Calculated properties

Formula & Symmetry & System & Method & Volume per atom [Å³/atom] \\
\hline
Pb3La2Cl12 & P-3 & no spin & r2SCAN+rVV10 & 26 \\